First-principles data

MACE-MPA-0 (machine-learned potential) gives hexagonal As1 H1 In1 Na1 (space group P6_3mc) a volume of 22.0 A^3/atom. DFT (LDA) predicts that rhombohedral Cu1 Mg4 Pd3 (space group R-3m) (remark: doubtful: it includes the strain energy of another functional's geometry) has a formation energy per atom of -0.55 eV/atom. SCAN+rVV10 predicts that MgTiSi2O7 (space group C2) has a volume of 10.6 A^3/atom. DFT-HSE06 predicts that rhombohedral In1 Sc2 Te1 (space group R-3m) has a calculated band gap Eg of 0.00 eV. DFT-r2SCAN gives Co2PdGeSi2 (space group P4/mmm) (at 12 GPa) a cell parameter a of 2.703 Å, a lattice parameter c of 9.475 Å, a theoretical density of 8.473 g cm⁻³, an average nearest-neighbor distance of 2.406 Å, a shortest Pd–neighbor distance in the first coordination shell of 2.617 Å and a longest Pd–X distance (X = first-shell neighbor) of 3.121 Å. PBEsol+DMFT gives monoclinic Ni1 Pd2 Si4 (space group C2/m) (uniaxial strain ∥ [100]: +0.8%) a maximum dynamically screened moment of a d shell in the paramagnetic state of 0.035 Bohr magnetons, a maximum instantaneous local moment of a d shell of 0.971 Bohr magnetons and a quasiparticle mass enhancement of 1.040. DFT-HSE06 gives TaIr2In (space group P4/mmm) (on the lattice of TaCo2In) a calculated band gap Eg of 0.00 eV. DFT (LDA) predicts that ZnCdTe2 (space group P-4m2) (-1.5% uniaxial strain along [110]) has an electron effective mass of 0.06 m_0.